Computed values

According to DFT-r2SCAN, an O atom (bonded to 1 In and 2 Ga at 1.86 to 2.12 Å) in a-InGaZnO4 (low density, 4.75 g/cc) (quenched, defect-free, sample ID 6) (remark: such values missed their lab check; a learned potential made the glass) has a ¹⁷O QCC (C_Q) of 5.10 MHz and a quadrupole asymmetry parameter η of 0.26.